* AgPtMo2 (space group Pmm2, no. 25), -2% [001] uniaxial strain: DFT-PBE longest distance from Pt to its first shell of neighbours 2.867 Å, mean transverse strain 0.528 %
* PtHfS4 (space group P2/m, no. 10), -2.4% biaxial strain parallel to (100): rev-vdW-DF2 longest distance from Pt to its first shell of neighbours 2.446 Å, strain normal to the (100) plane 2.115 %
* NiPtCo2Fe2 (space group Amm2, no. 38), -1% biaxial strain parallel to (001): DFT-PBE longest distance from Pt to its first shell of neighbours 3.104 Å, strain normal to the (001) plane 1.659 %
* Pt2Pd2GeSi3 (space group Pm), +3% uniaxial strain along [001]: DFT-r2SCAN longest distance from Pt to its first shell of neighbours 3.019 Å, mean transverse strain -1.010 %
* Fe2PtNi (space group Pmmm), +0.8% biaxial strain in the (010) plane: DFT-PBEsol longest distance from Pt to its first shell of neighbours 2.630 Å, strain normal to the (010) plane -0.880 %
* CdAu2Pt4Li (space group Pmmm, no. 47), +2.4% biaxial strain parallel to (001): DFT (LDA) longest distance from Pt to its first shell of neighbours 2.905 Å, strain normal to the (001) plane -3.438 %
* Cu4Pt (space group Immm, no. 71), +0.8% biaxial strain parallel to (001): DFT-PBEsol longest distance from Pt to its first shell of neighbours 2.685 Å, strain normal to the (001) plane -0.761 %
* MnP-type PtGe, +2% [010] uniaxial strain: DFT-PBE longest distance from Pt to its first shell of neighbours 3.043 Å, mean transverse strain -0.727 %
* Al6Cu3Pt (space group Pm, no. 6), +1% [001] uniaxial strain: DFT-PBEsol longest distance from Pt to its first shell of neighbours 2.912 Å, mean transverse strain -0.300 %
* PtPd2NiGe4 (space group Pm), -1.5% uniaxial strain along [100]: DFT-PBE longest distance from Pt to its first shell of neighbours 3.018 Å, mean transverse strain 0.583 %
* VReIrPt (space group Pmm2), -1.5% biaxial strain in the (001) plane: DFT-PBE longest distance from Pt to its first shell of neighbours 2.809 Å, strain normal to the (001) plane 1.026 %
* Al4CuPt (space group Cmmm, no. 65), at a pressure of 6 GPa: DFT-r2SCAN longest distance from Pt to its first shell of neighbours 2.826 Å, change in volume -4.462 %
* Pt2SnSi (space group Pmn21), -1% biaxial strain in the (001) plane: DFT-r2SCAN longest distance from Pt to its first shell of neighbours 2.989 Å, strain normal to the (001) plane 0.984 %
* PtPd5Si3 (space group Amm2): DFT-PBE longest distance from Pt to its first shell of neighbours 2.474 Å
* PtHfSi2 (space group Pmc2_1, no. 26), -1.2% biaxial strain parallel to (010): DFT-r2SCAN longest distance from Pt to its first shell of neighbours 2.611 Å, strain normal to the (010) plane 1.081 %
* FePd2Pt (space group Pmmm), +1.6% uniaxial strain along [010]: DFT-PBEsol longest distance from Pt to its first shell of neighbours 2.743 Å, mean transverse strain -0.599 %